formula, symmetry, case, theory, result
MgSb₂O₄(100) surface, P4₂/mbc, -, r2SCAN, surface formation energy 0.50 J m⁻²
Ir₅ZrNaSi₂, P4/mmm, -, r2SCAN, E_f -0.64 eV atom⁻¹
BiLaO₃, R3̄m, -, r2SCAN+U, bulk elastic modulus 44 GPa
NiTa(102) surface, P4/nmm, no spin, r2SCAN, workfunction 4.53 eV
Pb₂GeSe₄O₁₂, P2₁/c, -, r2SCAN, total magnetic moment per atom 0.00 μB per atom
Ta4Ni12C, Cmmm, no spin, r2SCAN, cell volume per atom 11.8 Å³ per atom
SnCeRbSe₄, P4/nbm, -, r2SCAN, modulus of elasticity in shear 11 GPa; elastic modulus 29 GPa
CdAs₂, I4₁22, -, HSE06, calculated smallest direct gap 1.50 eV